At the PBE0-D3(BJ)/SMD//B3LYP-D4 level, aqueous H₂PO₄⁻ cleavage of the Si-O bond of Si(OH)₂-O in a Si(OH)₂O(SiH₂O)₃ ring cluster for SiO₂ (with 3 extra explicit water molecules and 1 M etchant, via an associative route) (remark: this method missed its lab check; in ωB97M-V/SMD it lies below a neighboring minimum, so is no barrier from that side) shows a Gibbs free energy change from the isolated reactants to transition state 3 (silicon–oxygen bond scission) at 25 °C of 68.7 kJ/mol.
At the PBE0-D3(BJ)/SMD//B3LYP-D4 level, Si–N bond cleavage in the silicon nitride cluster model Si(NH₂)F₂-NHSiH₃ by HF with HCl in aqueous solution (3 extra explicit H2O, [preassociated etchant] = 1 M, associative mechanism) (remark: this method missed its lab check; in ωB97M-V/SMD it lies below a neighboring minimum, so is no barrier from that side) shows a free-energy change at 25 °C on going from the isolated reactants to the third transition state (formation of the Si-O bond) of -39.8 kJ/mol.
According to LC-ωPBE-D3(BJ)/SMD//B3LYP-D4, the aqueous reaction TiF₃-OSi(OH)₃ + HCl (Ti–O cleavage, Ti silicate cluster model) (route starting with metal binding of the new group, in 1 M pre-associated etchant with 3 extra explicit solvent waters) (remark: this method missed its lab check; no saddle was found, so a constrained structure stands in for it; includes the metal's uptake of water; the metal may hold too few waters; forms with a further bridge, which can be much lower, were left out) has a Gibbs free energy change from the isolated reactants to transition state 3 (titanium–oxygen bond scission) at 25 °C of 12.8 kJ/mol.
At the ωB97M-V/SMD//B3LYP-D4 level, the aqueous cleavage of the Si-O bond of SiF3-OSi(OH)3 (a cluster model of SiO2) by HF2⁻ (2 further explicit waters, etchant at 1 mol/L, associative path) (remark: this method missed its lab check; in ωB97M-V/SMD it lies below a neighboring minimum, so is no barrier from that side) shows a free energy of the H-transfer transition state TS3 relative to the isolated reactants at 25 °C of -41.4 kJ/mol.
According to ωB97M-V/C-PCM//B3LYP-D4, the aqueous oxidation of the Ge-Si bond of GeH3-SiH3 (a cluster model of SiGe) by H2O2 with F⁻ (3 further explicit waters, etchant at 1 mol/L, its parts already together, multistep oxidation) (remark: this method missed its lab check; no saddle was found, so a constrained structure stands in for it; in ωB97M-V/SMD it lies below a neighboring minimum, so is no barrier from that side) has a free-energy change at 25 °C on going from the isolated reactants to the third transition state (formation of the Si-O bond) of 44.6 kJ/mol.
At the r2SCAN-D4/SMD//B3LYP-D4 level, the aqueous cleavage of the Si-N bond of Si(NH2)(OH)2-NHSiH3 (a cluster model of silicon nitride) by HF with HCl (3 further explicit waters, etchant at 1 mol/L, its parts already together, associative path) (remark: this method missed its lab check; no saddle was found, so a constrained structure stands in for it) shows a Gibbs free energy change from the isolated reactants to transition state 3 (silicon–nitrogen bond scission) at 25 °C of -62.4 kJ/mol.
According to r2SCAN-D4/SMD//B3LYP-D4, Si–N bond cleavage by F⁻ in the silicon nitride cluster model Si(NH₂)₂(OH)-NH₂ in aqueous solution (with 3 extra explicit water molecules and 1 M etchant, via an associative route) (remark: this method missed its lab check; in ωB97M-V/SMD it lies below a neighboring minimum, so is no barrier from that side) has a free energy of the H-transfer transition state TS3 relative to the isolated reactants at 25 °C of 17.3 kJ/mol and a G_rel of the 4th TS (Si–N bond-breaking step, 25 °C, separated reactants as reference) of 20.6 kJ/mol.
According to DLPNO-CCSD(T)/CBS//B3LYP-D4 plus ωB97M-V/SMD solvation, Si nitride Si-N bond cleavage by HF₂⁻ (Si(NH₂)₂(OH)-NHSiH₃ cluster, aqueous phase) (no further explicit solvent waters, etchant at 1 M, associative pathway) (remark: this method missed its lab check; in ωB97M-V/SMD it lies below a neighboring minimum, so is no barrier from that side; with so few waters the separated reactants lie too high, so the etchant seems too reactive) has a Gibbs free energy change from the isolated reactants to transition state 3 (silicon–nitrogen bond scission) at 25 °C of 15.9 kJ/mol.
According to ωB97M-V/C-PCM//B3LYP-D4, the aqueous cleavage of the Si-H bond of Si-H at a corner of a ten-atom cage cut from silicon and capped with H, as on a (111) face (a cluster model of silicon) by OH⁻ with N(CH3)4⁺ (3 extra explicit H2O, [preassociated etchant] = 1 M, associative mechanism) (remark: this method missed its lab check; in ωB97M-V/SMD it lies below a neighboring minimum, so is no barrier from that side) has a free energy of the H-transfer transition state TS3 relative to the isolated reactants at 25 °C of 54.7 kJ/mol.
At the ωB97M-V/SMD//B3LYP-D4 level, the aqueous cleavage of the Si-Si bond of Si(OH)-Si at a corner of a ten-atom cage cut from silicon and capped with H, as on a (111) face (a cluster model of silicon) by water (helped by H3PO4) (with 3 extra explicit water molecules and 1 M etchant, via an associative route) (remark: this method missed its lab check; in ωB97M-V/SMD it lies below a neighboring minimum, so is no barrier from that side) shows a G(TS3, 2 H transfers) − ΣG(isolated reactants) at 25 °C of 100.0 kJ/mol.
According to r2SCAN-D4/SMD//B3LYP-D4, the aqueous cleavage of the Si-Si bond of SiH2(NH2)-SiH3 (a cluster model of silicon-rich nitride) by water (microsolvated by 3 additional waters, in pure water, associative channel) (remark: this method missed its lab check; in ωB97M-V/SMD it lies below a neighboring minimum, so is no barrier from that side) has a free energy of the H-transfer transition state TS3 relative to the isolated reactants at 25 °C of 37.3 kJ/mol.
According to ωB97M-V/SMD//B3LYP-D4, the aqueous cleavage of the Si-C bond of Si(OH)3-CH3 (a cluster model of a low-k organosilicate) by acid hydrolysis with H3O⁺ (6 further explicit waters, etchant at 1 mol/L, dissociative path) (remark: this method missed its lab check; no saddle was found, so a constrained structure stands in for it; probably too high, as the hydronium must stay beside the bond) has a Gibbs free energy of the third transition state (Si–O bond formation with 3 H transfers) relative to the separated reactants at 25 °C of 143.0 kJ/mol.